Computed values

* tetragonal Zn₂PBr (space group P4̄m2, #115), sulfur on the bromine site (S(Br)), 1/8 substitution: DFT-r2SCAN substitution energy 0.81 eV
* Ta8Ir (space group I4/mmm), neutral Ir-on-Ta antisite (14-fold site), 27-atom cell: DFT-r2SCAN average DOS within approximately ±0.4 eV of the Fermi level 0.807 states/eV per atom